Computed values

HSEsol+SOC gives chalcopyrite-type ZnGeP2 (ε_biax = -0.5% in the (110) plane) a computed bandgap energy of 1.78 eV. Measurements on unstrained ZnGeP2 (I-42d) find a band gap of 2.1 eV (single crystal, 300 K).

WC gives HfNbTa2C4 (space group P2/m) a computed bandgap energy of 0.00 eV.

PBEsol+DMFT predicts that hexagonal lanthanum silver nickel antimonide (La2AgNiSb2) (space group P-6m2, #187) has a computed bandgap energy of 0.00 eV.

HSE predicts that Ag2Au2Sn (space group Cm) has a computed bandgap energy of 0.00 eV.

HSE gives tetragonal calcium magnesium oxide (CaMgO2) (space group P4/nmm, #129) a computed bandgap energy of 4.39 eV.

DFT-LDA gives monoclinic strontium gallium hydride (SrGaH5) (space group P2_1, #4) (at the lattice parameters of BaGaH5) (remark: doubtful: this method may have relaxed the cell to another structure than the given one) a computed bandgap energy of 2.67 eV.

GGA-PBEsol predicts that hexagonal zirconium nickel phosphide (ZrNi6P4) (space group P-6m2, #187) has a computed bandgap energy of 0.00 eV.

HSE gives AgSbSe2 (space group Pnma) a computed bandgap energy of 1.53 eV. Experiment gives AgSbSe2 (Fm-3m) a band gap of 0.58 eV (298 K).

r²SCAN predicts that LaNi4Si (space group Cmmm) has a computed bandgap energy of 0.00 eV.

HSE gives orthorhombic lead zinc sulfide (PbZnS2) (space group Pmn2_1, #31) a computed bandgap energy of 2.52 eV.

GGA-PBEsol predicts that rhombohedral MgCd3Te3Se (space group R3m, #160) has a computed bandgap energy of 0.91 eV.

mBEEF predicts that LaYCu2O4 (space group P-3m1) has a computed bandgap energy of 3.12 eV.

PBEsol+DMFT gives orthorhombic W-Ru-Ir compound W2Ru3Ir3 (space group Amm2, #38) a computed bandgap energy of 0.00 eV.

PBEsol+D3 gives CsSnP (space group R3m) a computed bandgap energy of 0.42 eV.

r²SCAN+D3(BJ) gives tetragonal ordered HgS0.5Se0.5 (space group I-42d, #122) a computed bandgap energy of 0.00 eV.

HSE gives tetragonal Zn-Ti-Ta compound ZnTiTa (space group P4/nmm, #129) a computed bandgap energy of 0.00 eV.